First-principles data

| Formula | Case | Functional | Remark | Result |
|---|---|---|---|---|
| second transition state in the aqueous cleavage of the Si-O bond of Si(CH=CH2)(OH)2-OSiH3 (a cluster model of a low-k film or a silane's monolayer) by F⁻ | 3 further explicit waters, etchant at 1 mol/L, associative path; at this point: Si-O breaks | ωB97M-V/SMD//B3LYP-D4 | - | Wiberg bond order between the central Si and the leaving O 0.21; IAO charge on the central Si atom 1.84 e; IAO charge on the leaving O -1.03 e |
| first transition state in the aqueous cleavage of the Si-O bond of Si(C2H5)(OH)2-OSiH3 (a cluster model of a low-k film or a silane's monolayer) by HF with H3O⁺ | 3 further explicit waters, etchant at 1 mol/L, its parts already together, associative path; at this point: Si-F forms and 3 H transfers | ωB97M-V/SMD//B3LYP-D4 | - | Wiberg bond order between the central Si and the leaving O 0.76; IAO charge on the central Si atom 1.81 e; IAO charge on the leaving O -1.00 e; Wiberg index of the developing Si···F bond 0.17 |
| first transition state in the aqueous cleavage of the Si-O bond of Si(SiH3)3-OH (a cluster model of silicon) by HF | 3 further explicit waters, etchant at 1 mol/L, associative path; at this point: Si-F forms and 2 H transfers | ωB97M-V/SMD//B3LYP-D4 | - | Wiberg bond order between the central Si and the leaving O 0.68; IAO charge on the central Si atom 0.63 e; IAO charge on the leaving O -0.86 e; Wiberg index of the developing Si···F bond 0.20 |
| first intermediate of Si–O bond scission in Si(OH)3-OSiH3 (SiO2 cluster model) by HF in water | 2 further explicit waters, etchant at 1 mol/L, associative path; at this point: adduct | ωB97M-V/SMD//B3LYP-D4 | - | Wiberg bond order between the central Si and the leaving O 0.48; IAO charge on the central Si atom 1.91 e; IAO charge on the leaving O -0.97 e; new-bond Si–F Wiberg index 0.49 |
| first intermediate in the aqueous cleavage of the Si-O bond of Si(CH3)(OH)2-OSi(OH)3 (a cluster model of a low-k organosilicate) by HF with H3O⁺ | 3 further explicit waters, etchant at 1 mol/L, its parts already together, associative path; at this point: adduct | ωB97M-V/SMD//B3LYP-D4 | - | Wiberg bond order between the central Si and the leaving O 0.68; IAO charge on the central Si atom 1.84 e; IAO charge on the leaving O -1.02 e; new-bond Si–F Wiberg index 0.50 |
| second transition state in the aqueous cleavage of the Si-O bond of Si(OSiH3)(OH)F-OSiH3 (a cluster model of SiO2) by acid hydrolysis with H3O⁺ | 3 further explicit waters, etchant at 1 mol/L, associative path; at this point: 2 H transfers | ωB97M-V/SMD//B3LYP-D4 | - | Wiberg bond order between the central Si and the leaving O 0.51; IAO charge on the central Si atom 1.93 e; IAO charge on the leaving O -0.97 e |
| second intermediate in the aqueous cleavage of the Si-O bond of SiF3-OSi(NH2)3 (a cluster model of silicon oxynitride) by HF2⁻ | 3 further explicit waters, etchant at 1 mol/L, associative path; at this point: adduct | ωB97M-V/SMD//B3LYP-D4 | - | Wiberg bond order between the central Si and the leaving O 0.50; IAO charge on the central Si atom 1.96 e; IAO charge on the leaving O -1.01 e |
| second transition state in the aqueous cleavage of the Si-O bond of Si(OH)3-OAl(OH)3⁻ (a cluster model of a silicate of Al) by HF2⁻ | 3 further explicit waters, etchant at 1 mol/L, associative path; at this point: 2 H transfers | ωB97M-V/SMD//B3LYP-D4 | continuum solvation is poor at so high a charge | Wiberg bond order between the central Si and the leaving O 0.55; IAO charge on the central Si atom 1.90 e; IAO charge on the leaving O -1.01 e |
| third transition state in the aqueous cleavage of the Si-O bond of Si(OSi(OH)3)F2-OSi(OH)3 (a cluster model of SiO2) by HF | 3 further explicit waters, etchant at 1 mol/L, associative path; at this point: Si-O breaks | ωB97M-V/SMD//B3LYP-D4 | - | Wiberg bond order between the central Si and the leaving O 0.23; IAO charge on the central Si atom 2.08 e; IAO charge on the leaving O -0.88 e |
| second intermediate in the aqueous cleavage of the Si-O bond of Si(OH)3-OSiH3 (a cluster model of SiO2) by HF with acetic acid | 3 further explicit waters, etchant at 1 mol/L, its parts already together, associative path; at this point: adduct | ωB97M-V/SMD//B3LYP-D4 | a structure keeps a stray imaginary mode | Wiberg bond order between the central Si and the leaving O 0.68; IAO charge on the central Si atom 1.92 e; IAO charge on the leaving O -1.03 e; new-bond Si–F Wiberg index 0.51 |
| fourth intermediate in the aqueous cleavage of the Si-O bond of Si(NH2)2(OH)-OSiH3 (a cluster model of silicon oxynitride) by HF | 3 further explicit waters, etchant at 1 mol/L, associative path; at this point: adduct | ωB97M-V/SMD//B3LYP-D4 | - | Wiberg bond order between the central Si and the leaving O 0.57; IAO charge on the central Si atom 1.83 e; IAO charge on the leaving O -1.04 e; new-bond Si–F Wiberg index 0.46 |
| the first intermediate in the aqueous cleavage of the Si-O bond of Si(NHSiH3)2(OH)-OSiH3 (a cluster model of silicon oxynitride) by water (helped by H3PO4) | 3 further explicit waters, etchant at 1 mol/L, associative path; at this point: adduct | ωB97M-V/SMD//B3LYP-D4 | - | Wiberg bond order between the central Si and the leaving O 0.67; IAO charge on the central Si atom 1.80 e; IAO charge on the leaving O -1.01 e |
| third intermediate in the aqueous cleavage of the Si-O bond of Si(OH)2F-OSiH3 (a cluster model of SiO2) by water (helped by acetic acid) | 3 further explicit waters, etchant at 1 mol/L, associative path; at this point: adduct | ωB97M-V/SMD//B3LYP-D4 | - | Wiberg bond order between the central Si and the leaving O 0.39; IAO charge on the central Si atom 1.92 e; IAO charge on the leaving O -0.87 e |
| third transition state in the aqueous cleavage of the Si-O bond of Si(OH)3-OC2H5 (a cluster model of deposited SiO2) by HF2⁻ | 3 further explicit waters, etchant at 1 mol/L, associative path; at this point: Si-O breaks | ωB97M-V/SMD//B3LYP-D4 | - | Wiberg bond order between the central Si and the leaving O 0.21; IAO charge on the central Si atom 1.94 e; IAO charge on the leaving O -0.59 e |
| first transition state in the aqueous cleavage of the Si-O bond of Si(OH)3-OSiH3 (a cluster model of SiO2) by two HF | 3 further explicit waters, etchant at 1 mol/L, its parts already together, associative path; at this point: Si-F forms and H transfer | ωB97M-V/SMD//B3LYP-D4 | - | Wiberg bond order between the central Si and the leaving O 0.62; IAO charge on the central Si atom 1.91 e; IAO charge on the leaving O -1.02 e; Wiberg index of the developing Si···F bond 0.23 |
| second activated complex formed as HF acts with H3O⁺ to break the Si–O bond of Si(OSiH3)(OH)2-OSiH3 (a cluster mimicking SiO2) in aqueous solution | 3 further explicit waters, etchant at 1 mol/L, its parts already together, associative path; at this point: H transfer | ωB97M-V/SMD//B3LYP-D4 | - | Wiberg bond order between the central Si and the leaving O 0.68; IAO charge on the central Si atom 1.93 e; IAO charge on the leaving O -1.01 e |
| third transition state in the aqueous cleavage of the Si-O bond of Si(OSiH3)3-OH (a cluster model of SiO2) by HF with H3PO4 | 3 further explicit waters, etchant at 1 mol/L, its parts already together, associative path; at this point: 2 H transfers | ωB97M-V/SMD//B3LYP-D4 | - | Wiberg bond order between the central Si and the leaving O 0.66; IAO charge on the central Si atom 1.90 e; IAO charge on the leaving O -0.84 e |
| third intermediate in the aqueous cleavage of the Si-O bond of SiF3-OB(OH)2 (a cluster model of borosilicate glass) by H3PO4 | 3 further explicit waters, etchant at 1 mol/L, associative path; at this point: adduct | ωB97M-V/SMD//B3LYP-D4 | - | Wiberg bond order between the central Si and the leaving O 0.37; IAO charge on the central Si atom 1.97 e; IAO charge on the leaving O -0.71 e |
| second intermediate in the aqueous cleavage of the Si-O bond of Si(CH=CH2)(OH)2-OSiH3 (a cluster model of a low-k film or a silane's monolayer) by H3PO4 | 3 further explicit waters, etchant at 1 mol/L, associative path; at this point: adduct | ωB97M-V/SMD//B3LYP-D4 | - | Wiberg bond order between the central Si and the leaving O 0.32; IAO charge on the central Si atom 1.76 e; IAO charge on the leaving O -0.84 e |
| aqueous Si–O cleavage intermediate of Si(OSiH3)2(OH)-OSiH3 (cluster model for SiO2) with F⁻ as the attacking species | 3 further explicit waters, etchant at 1 mol/L, associative path; at this point: adduct | ωB97M-V/SMD//B3LYP-D4 | - | Wiberg bond order between the central Si and the leaving O 0.53; IAO charge on the central Si atom 1.89 e; IAO charge on the leaving O -1.01 e; new-bond Si–F Wiberg index 0.46 |
| second transition state in the aqueous cleavage of the Si-O bond of Si(C(CH3)3)(OH)2-OSiH3 (a cluster model of a low-k film or a silane's monolayer) by OH⁻ | 3 further explicit waters, etchant at 1 mol/L, associative path; at this point: Si-O breaks | ωB97M-V/SMD//B3LYP-D4 | - | Wiberg bond order between the central Si and the leaving O 0.27; IAO charge on the central Si atom 1.74 e; IAO charge on the leaving O -1.04 e |
| first intermediate in the aqueous cleavage of the Si-O bond of Si(OH)3-OSi(OH)3 (a cluster model of SiO2) by HF2⁻ with NH4⁺ | 3 further explicit waters, etchant at 1 mol/L, its parts already together, associative path; at this point: adduct | ωB97M-V/SMD//B3LYP-D4 | - | Wiberg bond order between the central Si and the leaving O 0.57; IAO charge on the central Si atom 1.91 e; IAO charge on the leaving O -1.05 e; new-bond Si–F Wiberg index 0.48 |
| the intermediate in the aqueous cleavage of the Si-O bond of Si(OSiH3)(OH)2-OSiH3 (a cluster model of SiO2) by NH2O⁻ | 3 further explicit waters, etchant at 1 mol/L, associative path; at this point: adduct | ωB97M-V/SMD//B3LYP-D4 | - | Wiberg bond order between the central Si and the leaving O 0.61; IAO charge on the central Si atom 1.84 e; IAO charge on the leaving O -1.01 e |
| intermediate formed during Si–O scission of the SiO2 model cluster Si(OH)3-OSiH3 by aqueous HCl | 3 further explicit waters, etchant at 1 mol/L, its parts already together, associative path; at this point: adduct | ωB97M-V/SMD//B3LYP-D4 | a structure keeps a stray imaginary mode | Wiberg bond order between the central Si and the leaving O 0.43; IAO charge on the central Si atom 1.78 e; IAO charge on the leaving O -0.87 e; new-bond Si–Cl Wiberg index 0.57 |
| the first transition state in the aqueous cleavage of the Si-O bond of Si(OSiH3)2(OH)-OSiH3 (a cluster model of SiO2) by HF2⁻ with NH4⁺ | 3 further explicit waters, etchant at 1 mol/L, its parts already together, associative path; at this point: Si-F forms | ωB97M-V/SMD//B3LYP-D4 | - | Wiberg bond order between the central Si and the leaving O 0.62; IAO charge on the central Si atom 1.89 e; IAO charge on the leaving O -1.01 e; Wiberg index of the developing Si···F bond 0.20 |
| fourth intermediate in the aqueous cleavage of the Si-O bond of Si(OH)3-OSn(OH)3 (a cluster model of a silicate of Sn) by H3PO4 | 3 further explicit waters, etchant at 1 mol/L, associative path; at this point: adduct | ωB97M-V/SMD//B3LYP-D4 | - | Wiberg bond order between the central Si and the leaving O 0.38; IAO charge on the central Si atom 1.88 e; IAO charge on the leaving O -0.83 e |
| first intermediate in the aqueous cleavage of the Si-O bond of Si(OSiH3)(OH)2-OSiH3 (a cluster model of SiO2) by acid hydrolysis with H3O⁺ | 3 further explicit waters, etchant at 1 mol/L, associative path; at this point: adduct | ωB97M-V/SMD//B3LYP-D4 | - | Wiberg bond order between the central Si and the leaving O 0.61; IAO charge on the central Si atom 1.89 e; IAO charge on the leaving O -1.03 e |
| first transition state in the aqueous cleavage of the Si-O bond of Si(NH2)3-OSiH3 (a cluster model of silicon oxynitride) by F⁻ | 3 further explicit waters, etchant at 1 mol/L, associative path; at this point: Si-F forms | ωB97M-V/SMD//B3LYP-D4 | - | Wiberg bond order between the central Si and the leaving O 0.65; IAO charge on the central Si atom 1.77 e; IAO charge on the leaving O -1.03 e; Wiberg index of the developing Si···F bond 0.14 |
| second intermediate in the aqueous cleavage of the Si-O bond of SiF3-OSiF3 (a cluster model of SiO2) by HF with H3O⁺ | 3 further explicit waters, etchant at 1 mol/L, its parts already together, associative path; at this point: adduct | ωB97M-V/SMD//B3LYP-D4 | - | Wiberg bond order between the central Si and the leaving O 0.54; IAO charge on the central Si atom 2.00 e; IAO charge on the leaving O -1.03 e |
| second intermediate in the aqueous cleavage of the Si-O bond of Si(OPO(OH)2)(OSiH3)2-OSiH3 (a cluster model of SiO2) by HF2⁻ | 3 further explicit waters, etchant at 1 mol/L, associative path; at this point: adduct | ωB97M-V/SMD//B3LYP-D4 | - | Wiberg bond order between the central Si and the leaving O 0.36; IAO charge on the central Si atom 1.93 e; IAO charge on the leaving O -0.86 e; new-bond Si–F Wiberg index 0.53 |
| the third transition state in the aqueous cleavage of the Si-O bond of Si(OSiH3)2Cl-OSiH3 (a cluster model of SiO2) by HF with H3O⁺ | 3 further explicit waters, etchant at 1 mol/L, its parts already together, associative path; at this point: Si-O breaks | ωB97M-V/SMD//B3LYP-D4 | - | Wiberg bond order between the central Si and the leaving O 0.21; IAO charge on the central Si atom 1.80 e; IAO charge on the leaving O -0.85 e |
| the fourth transition state in the aqueous cleavage of the Si-O bond of Si(OSiH3)2F-OSiH3 (a cluster model of SiO2) by NH3 | 3 further explicit waters, etchant at 1 mol/L, associative path; at this point: Si-O breaks | ωB97M-V/SMD//B3LYP-D4 | the vibrations don't confirm a saddle | Wiberg bond order between the central Si and the leaving O 0.07; IAO charge on the central Si atom 1.89 e; IAO charge on the leaving O -0.90 e |